{"formula": "Hf-Ir-Rh-Sn compound HfIrRhSn", "sg": "I-4m2", "xc": "r2SCAN", "calculated band gap Eg [eV]": 0.00}
{"formula": "AlAs5GaIn2Sb", "sg": "Cm", "case": "under uniaxial strain of +1.5% in the [001] direction", "xc": "B1WC", "calculated band gap Eg [eV]": 0.77}